| Formula | Symmetry | System | Functional | Remark | Result |
|---|---|---|---|---|---|
| Ru6ZrSc5 | C2/m | - | DFT (r2SCAN) | - | density of states within about 0.4 eV of the Fermi level 0.744 states/eV per atom |
| CoZn11Ti12N4 | R-3m | - | DFT (PBEsol) | - | density of states within about 0.4 eV of the Fermi level 0.727 states/eV per atom |
| NbAsSe5 | P21/m | - | DFT-LDA | - | density of states within about 0.4 eV of the Fermi level 0.314 states/eV per atom |
| Ta4AlC3 | P63/mmc | - | MGGAC | - | density of states within about 0.4 eV of the Fermi level 0.307 states/eV per atom |
| MoNb2Ta5C8 | C2/m | tantalum-site bismuth (site 1 of 4), 1 in 10 | DFT (PBEsol) | - | density of states within about 0.4 eV of the Fermi level 0.349 states/eV per atom |
| Pd6Sb2P | P31m | neutral missing palladium atom (12-fold site), 27-atom cell | r²SCAN+rVV10 | - | density of states within about 0.4 eV of the Fermi level 0.503 states/eV per atom |
| Co3Pt | I4/mmm | - | DFT (r2SCAN) | - | density of states within about 0.4 eV of the Fermi level 0.870 states/eV per atom; spin polarisation near the Fermi level -73.62 %; largest spin moment on one atom 2.073 μB |
| PtZr2HfTe8 | P3m1 | - | DFT-LDA | - | density of states within about 0.4 eV of the Fermi level 0.326 states/eV per atom |
| Pt8Al2Si | P-1 | - | DFT (PBEsol) | - | density of states within about 0.4 eV of the Fermi level 0.437 states/eV per atom |
| Pd9Nb2Sb | P4/mmm | neutral missing palladium atom (site 2 of 4), 24-atom cell | DFT (r2SCAN) | - | density of states within about 0.4 eV of the Fermi level 0.676 states/eV per atom |
| Sn2CuPd6 | P42/mnm | palladium-site nickel (13-fold site), 1 in 24 | DFT (PBEsol) | - | density of states within about 0.4 eV of the Fermi level 0.418 states/eV per atom |
| Ni2HfSi3 | C2/m | neutral hafnium self-interstitial, 48-atom cell | vdW-DF3-opt2 | - | density of states within about 0.4 eV of the Fermi level 0.427 states/eV per atom |
| Al8Mn4Ca | Immm | - | mTASK | not the ground state; doubtful | density of states within about 0.4 eV of the Fermi level 0.577 states/eV per atom |
| Zr3SSe3Te2 | P3m1 | Sb substituting for Te (site 1 of 2), 1 in 8 | r²SCAN+SOC | - | density of states within about 0.4 eV of the Fermi level 0.222 states/eV per atom |
| In3NSb2 | I-4m2 | indium-site tin (next to 4 Sb), 1 in 15 | r²SCAN+SOC | - | density of states within about 0.4 eV of the Fermi level 0.186 states/eV per atom |
| Cr2Ti | Fd-3m | titanium-site antimony, 12.5% Sb | rev-vdW-DF2 | - | density of states within about 0.4 eV of the Fermi level 0.694 states/eV per atom |
| Al5Cu2Ru2Ni | Cm | - | MS-PBEl | - | density of states within about 0.4 eV of the Fermi level 0.460 states/eV per atom |
| Hf2PdNi3Al2 | P3m1 | - | r²SCAN+rVV10 | - | density of states within about 0.4 eV of the Fermi level 0.525 states/eV per atom |
| IrBaP | P213 | neutral xenon interstitial defect, 48-atom cell | DFT (PBEsol) | - | density of states within about 0.4 eV of the Fermi level 0.319 states/eV per atom |
| NiV5 | C2/m | vanadium-site tantalum (site 1 of 3), 1 in 20 | TM | - | density of states within about 0.4 eV of the Fermi level 1.224 states/eV per atom |
| Al4CuAg3La2 | P-4m2 | aluminum-site gallium (site 2 of 3), 12.5% Ga | DFT (r2SCAN) | - | density of states within about 0.4 eV of the Fermi level 0.558 states/eV per atom |
| AgNi2Sc | P4/mmm | scandium-site lutetium, 12.5% Lu | DFT-LDA | doubtful: differences from other cells or methods may come from unequal k-meshes, smearings or other settings | density of states within about 0.4 eV of the Fermi level 0.407 states/eV per atom |
| RuNiGaAl | Pmmm | Sn substituting for Al, 12.5% Sn | DFT (PBEsol) | - | density of states within about 0.4 eV of the Fermi level 0.372 states/eV per atom |
| Mo2V5Nb | I4/mmm | - | optB88-vdW | - | density of states within about 0.4 eV of the Fermi level 1.325 states/eV per atom |
| Sn3AuPt4Ca2 | C222 | - | r²SCAN+SOC | - | density of states within about 0.4 eV of the Fermi level 0.413 states/eV per atom |
| V3Ta2Hf2C7 | R-3m | - | DFT (PBEsol) | - | density of states within about 0.4 eV of the Fermi level 0.415 states/eV per atom; shear modulus (Hill average) 207.3 GPa; Young's modulus (Hill average) 505.8 GPa; elastic constant C11 567.1 GPa; elastic constant C12 154.3 GPa; elastic constant C13 183.0 GPa |
| Ta5HfC6 | P-3m1 | hafnium-site scandium, 1 in 4 | hybrid DFT (HSE06) | - | density of states within about 0.4 eV of the Fermi level 0.251 states/eV per atom |
| Ni2CoTiSi2 | P21/m | neutral titanium on the silicon site (7-fold site), 24-atom cell | hybrid DFT (HSE06) | - | density of states within about 0.4 eV of the Fermi level 0.398 states/eV per atom |
| VRh2Pt | Ama2 | neutral Rh vacancy (next to 4 Pt, 4 Rh and 4 V), 32-atom cell | r²SCAN+SOC | - | density of states within about 0.4 eV of the Fermi level 0.795 states/eV per atom |
| CuSr2O2F2 | Fmmm | - | DFT-LDA | - | density of states within about 0.4 eV of the Fermi level 0.123 states/eV per atom |
| WNb4Ge3 | C2/c | - | DFT (r2SCAN) | doubtful: the average over energy may be far from the value at the Fermi level itself, and can even change the other way | density of states within about 0.4 eV of the Fermi level 0.520 states/eV per atom |
| MoW5Ta2 | Pbam | neutral missing tantalum atom, 32-atom cell | DFT (r2SCAN) | - | density of states within about 0.4 eV of the Fermi level 0.531 states/eV per atom |